1. amorphous SiO2 with 4.1 OH per nm², surface O atom (bonded to H and Si, and to Hf of the adsorbate; 0.7 Å below the adsorbate-free surface's top heavy atom) beside the adsorbed product of the step O-H* + O-Hf(OH)3* → (O)2Hf(OH)2* + H2O (earlier: HfCl4 binds at O-H and loses Cl as HCl, then H2O replaces the grafted group's Cl with OH, releasing HCl (three times)), coverage 0.69 per nm²: r²SCAN+rVV10 (remark: one small patch, and a learned potential made the glass; the surface is metastable, as it has a lower form; the product may have lower forms) r(O-H) 0.97 Å, r(O-Si) 1.66 Å, r(O_surf–Hf_ads) 2.24 Å
2. amorphous Al2O3 with 7.2 OH per nm², surface O atom (bonded to H and Al, and to Al of the adsorbate; 0.1 Å below the adsorbate-free surface's top heavy atom) beside intact adsorbed AlMe3, coverage 0.90 per nm²: r²SCAN+rVV10 (remark: one small patch, and a learned potential made the glass; the surface is metastable, as it has a lower form; at best metastable, as a reacted form is lower; a bond of the surface opens) r(O-H) 0.96 Å, r(O-Al) 1.80 Å, r(O_surf–Al_ads) 1.90 Å
3. HfO2(-111) (monoclinic, hydroxylated, 2.3 terminal OH nm⁻² + 2.3 bridging OH nm⁻²), O atom (bonded to H and C, and to Hf of the surface; donating an H bond to O) of intact adsorbed EtOH, coverage 0.76 per nm²: r²SCAN+rVV10 r(O-H) 1.01 Å, r(O-C) 1.44 Å, bond length between adsorbate O and surface Hf 2.28 Å, donated H-bond length (H···O) 1.64 Å, height relative to the topmost heavy atom of the surface before adsorption 0.4 Å